Calculated properties

| Formula | Space group | System | Functional | Remark | Result | observed |
|---|---|---|---|---|---|---|
| rock-salt CdTe | Fm-3m | -0.75% biaxial strain in the (110) plane | DFT-r2SCAN | - | mass density 7.133 g/cm^3; ⟨d<sub>NN</sub>⟩ 3.020 Å; shortest bond length from Cd to its first coordination sphere 3.020 Å; longest center-to-vertex distance in the Cd coordination polyhedron 3.042 Å; out-of-plane strain normal to (110) 0.718 % | unstrained CdTe (F-43m): density = 5.84 g/cm³ |
| cubic Ni<sub>7</sub>Ag | Fm-3m, #225 | - | r2SCAN+rVV10 | - | magnetization M 0.61 Bohr magnetons per atom | - |
| cubic Fe<sub>7</sub>Al | Fm-3m, #225 | - | DFT-PBEsol | - | atomic volume 11.3 Å³/atom | - |
| rhombohedral PtWS<sub>4</sub> | R-3m, #166 | - | r2SCAN+rVV10 | - | mass density 7.271 g/cm^3; ⟨d<sub>NN</sub>⟩ 2.403 Å; unit-cell edge length a 3.393 Å; c-axis length 34.86 Å; average of the 3 shortest interatomic distances from the S site 2.403 Å | - |
| monoclinic La<sub>2</sub>FeAlO<sub>6</sub> | C2/m, #12 | (001) in-plane biaxial strain of +1% | DFT-PBEsol | - | atomic volume 11.5 Å³/atom | - |
| rhombohedral Mo<sub>2</sub>CoPtAl<sub>8</sub> | R3, #146 | ε<sub>biax</sub> = -4.5% in the (10-10) plane, all other strains zero | DFT-r2SCAN | doubtful | total energy per atom referenced to zero strain 78.52 meV atom⁻¹ | - |
| C3HClO3 | P21/c | - | evGW0@r2SCAN | - | theoretical minimum direct energy gap 8.218 eV | - |
| Pb2CdSn3S6 | C2/m | - | GAM | - | theoretical minimum direct energy gap 0.693 eV | - |
| monoclinic BaAg<sub>2</sub>SnSSe<sub>3</sub> | Cm, #8 | - | MACE-MPA-0 (machine-learned potential) | - | E<sub>form</sub> -0.74 eV per atom | - |
| tetragonal Hf<sub>3</sub>ZrO<sub>8</sub> | P-4m2, #115 | - | vdW-DF-C09 | - | electron band mass 0.97 mₑ | - |
| trigonal InAl<sub>3</sub>SbAs<sub>3</sub> | P3m1, #156 | - | DFT-r2SCAN | - | atomic volume 25.8 Å³/atom | - |
| tetragonal CaInAlSe<sub>4</sub> | I-4, #82 | ε<sub>biax</sub> = +2% in the (100) plane, all other strains zero | GLLB-SC | - | electron band mass 0.36 mₑ | - |